Calculated properties

We ran DFT-r2SCAN on Ga3In6Co2Ba in #191 and found that its formation energy from the elements is -0.28 eV per atom.

We ran DFT-r2SCAN on ZrNi2Si2 in I4/mmm and found that its formation energy from the elements is -0.84 eV per atom.

We ran DFT-PBE on ZnBePt2 in #123 and found that its formation energy from the elements is -0.66 eV per atom.

We ran DFT (LDA) on BaIr2P2 in I4/mmm and found that its formation energy from the elements is -0.92 eV per atom.

When SnOsPa in #189 is calculated with DFT-r2SCAN, the formation energy from the elements is -0.45 eV per atom.

When LiSH (lithium hydrogen sulfide) in #129 is calculated with r2SCAN+rVV10, the formation energy from the elements is -0.84 eV per atom. In experiments on LiSH (phase not stated), the formation enthalpy is -60.1 kcal/mol (298 K).

We ran DFT-PBEsol on ZnCuPt2Li2 in #187 and found that its formation energy from the elements is -0.41 eV per atom.

We ran DFT-r2SCAN on RhRuLiGe in #216 and found that its formation energy from the elements is -0.38 eV per atom.

When Bi2YO3Cl3 in #12 is calculated with r2SCAN+D4, the formation energy from the elements is -2.16 eV per atom.

When NiDy2As2 in #166 is calculated with DFT-r2SCAN, the formation energy from the elements is -1.44 eV per atom.

We ran DFT-r2SCAN on V3IrB4 in I-4m2 and found that its formation energy from the elements is -0.77 eV per atom.

We ran r2SCAN+rVV10 on ScKCl4 in #63 and found that its formation energy from the elements is -2.43 eV per atom.

When YbCd2 in P6/mmm is calculated with DFT-r2SCAN, the formation energy from the elements is -0.37 eV per atom.

When Pt2LaBa in #11 is calculated with DFT-r2SCAN, the formation energy from the elements is -1.08 eV per atom.

When SrIn2P2 in R-3m is calculated with DFT-r2SCAN, the formation energy from the elements is -0.78 eV per atom.

When Ba2SeCl2 in #115 is calculated with r2SCAN+rVV10, the formation energy from the elements is -2.60 eV per atom.

When β-Cu2BaS2 is calculated with r2SCAN+rVV10, the formation energy from the elements is -1.14 eV per atom.

When NaBa(N3)2F in I4/mcm is calculated with r2SCAN+rVV10, the formation energy from the elements is -0.81 eV per atom.

We ran r2SCAN+rVV10 on Li2MoO5H2 in #9 and found that its formation energy from the elements is -1.85 eV per atom.

When WBiK5O4 in #166 is calculated with DFT-r2SCAN, the formation energy from the elements is -1.68 eV per atom.

When TiLi3KS4 in #215 is calculated with r2SCAN+rVV10, the formation energy from the elements is -1.52 eV per atom.

When Ti5Ca6GeO18 in #4 is calculated with DFT-r2SCAN, the formation energy from the elements is -3.29 eV per atom.

When NbTaO2Cl4 in #5 is calculated with r2SCAN+rVV10, the formation energy from the elements is -2.15 eV per atom.

We ran r2SCAN+rVV10 on PdZrS2 in P3m1 and found that its formation energy from the elements is -1.27 eV per atom.